## La2SbTe3 in P4/nmm, tetragonal
r²SCAN+rVV10 results
states at Fermi level with spin-orbit coupling: 0.17 per eV per atom

## YTi2Ga4 in I4/mmm, tetragonal
r2SCAN results
plasma frequency: 2.70 eV
rms Fermi velocity: 3.11 ×10⁵ m/s
resistivity times mean free path: 22.6 ×10⁻¹⁶ Ω m²
lowest plasma frequency: 2.55 eV
highest plasma frequency: 2.96 eV
resistivity times mean free path along best axis: 20.0 ×10⁻¹⁶ Ω m²

## CrB-type CaSi in Cmcm, orthorhombic
r2SCAN results
nearest neighbours (Si–Si): 2.44 Å
nearest neighbours (Ca–Si): 3.09 Å

## Hf2Mn in C2/m, monoclinic
r2SCAN results
formation energy: 0.0 eV/atom

## Cs2TlPCl6 in Fm-3m, cubic
r²SCAN shifted to the HSE06 gap with spin–orbit coupling results
direct absorption at 589 nm: 8.3 per μm
efficiency of an ideal solar cell 0.5 μm thick by direct absorption: 27.5 %

## MgAgZnGa2 in Cmcm, orthorhombic
r2SCAN results
mean Bader charge (Mg): 1.56 e
mean Bader charge (Ag): -0.57 e
mean Bader charge (Zn): -0.64 e
mean Bader charge (Ga): -0.17 e

## PdPtZn2 in P4/mmm, tetragonal
r2SCAN results
field gradient Vzz (Pd): 6.45 ×10²¹ V/m²
field gradient's asymmetry (Pd): 0.00
quadrupole coupling size (Pd): 103 MHz
highest NQR line (Pd): 30.9 MHz
field gradient Vzz (Zn): -2.04 ×10²¹ V/m²
field gradient's asymmetry (Zn): 0.00

## GaSb2O6 in P4_2/mnm, tetragonal
HSE06 results
theoretical band gap with spin-orbit coupling: 0.00 eV

## TlMnBr4 in P-1, triclinic
r²SCAN+U+rVV10 results
largest spin moment within a sphere: 4.01 μB

## Rh2Ga in P6_3/mmc, hexagonal
r2SCAN results
wavelength (dip in reflectance): 690 nm
reflectance (dip in reflectance): 58 %

## Bi(SO3)F in P21/m
r2SCAN results
electrons per atom (filled shells, O 2p): 4.9
band centre from the valence band top (filled shells, O 2p): -3.61 eV
electrons per atom (filled shells, F 2p): 5.6
band centre from the valence band top (filled shells, F 2p): -3.87 eV

## YbNiIr in Imma, orthorhombic
r2SCAN results
theoretical band gap: 0.0 eV